1. Hf3S8Zr (space group P-3m1), nanosheet, N = 2 layers: PBE+D3(BJ) theoretical smallest direct gap 1.072 eV
2. MoS2Se6W3 (space group P3m1): PBE+D3(BJ) cell parameter a 3.247 Å, lattice parameter c 25.21 Å
3. SrCuO2 (space group Cmcm), neutral Li interstitial, 32-atom cell: DFT (PBE) density of states N(E) averaged over approximately E_F ± 0.4 eV 0.197 states/eV per atom
4. Na2NiAlF7 (space group Imma), neutral Li interstitial, 44-atom cell, from the pure elements: DFT (r2SCAN) (remark: doubtful: it includes the strain energy of another functional's geometry) E_f 0.31 eV